DFT results

Crystal & Symmetry & System & Functional & Remark & Result \\
\hline
simple cubic Po(100) slab & - & outermost layer Po, subsurface Po & r2SCAN+rVV10 & - & average surface stress (f$_{xx}$ + f$_{yy}$)/2 (positive in tension) 0.4 N/m \\
Sn$_{2}$Ag$_{3}$Ge$_{3}$P$_{6}$ & I$\bar{4}$3m & $\mathrm{N_{P}}$, at the allowed chemical potentials that minimize its formation energy & r2SCAN with HSE06 band edges & - & defect formation energy at the valence band maximum (q = 0) 2.01 eV; defect formation energy at the valence band maximum (q = -2) 3.80 eV \\
α-quartz SiO$_{2}$ & - & $\mathrm{S_{O}}$-$\mathrm{Na_{i}}$ pair & HSE06 & shallow levels aren't counted & minimum stable charge -1 e \\
LaFeSi & P4/nmm & (001) surface, ending in La over Si & r2SCAN & - & surface energy σ 0.45 J m⁻² \\
Sb$_{4}$P$_{6}$Se$_{18}$(10$\bar{4}$) slab & P2$_{1}$/c & outermost layer Se, subsurface Se and Se & r2SCAN+rVV10 & - & E$_{SS}$ − E$_{V}$ (filled surface states) 0.15 eV; average surface stress (f$_{xx}$ + f$_{yy}$)/2 (positive in tension) 0.1 N/m \\
AlLiK$_{2}$P$_{2}$ & Ibam & $\mathrm{Li_{K}}$, at the allowed chemical potentials that minimize its formation energy & r2SCAN with HSE06 band edges & - & ΔH$_{f}$ (E$_{F}$ = E$_{VBM}$ + E$_{g}$/2) 0.47 eV \\
Ag2CdSiS4 & Pmn21 & S vacancy, site 2a at 0 0.39 0.87, in the growth that favours it most & r2SCAN with HSE06 band edges & - & defect formation energy at the valence band maximum (q = +2) 0.74 eV; defect formation energy at the valence band maximum (q = +1) 1.81 eV; defect formation energy at the valence band maximum (q = 0) 1.78 eV; defect formation energy at the valence band maximum (q = -1) 3.60 eV; defect formation energy at the valence band maximum (q = -2) 5.72 eV \\
SnCaF$_{6}$ & R$\bar{3}$ & $\mathrm{O_{F}}$ & r2SCAN with HSE06 band edges & - & zero-phonon line for hole capture in charge state -1 5.00 eV; d$_{FC}$ (hole capture, initial charge state -1) 1.66 eV; mean phonon energy ħω for hole capture at q = -1 49 meV; lower bound to the Huang-Rhys S factor for hole capture at a centre in charge state -1 34.1; classical barrier for nonradiative hole capture in charge state -1 1.67 eV; emission maximum assuming radiative hole capture by a center of charge -1 3.34 eV \\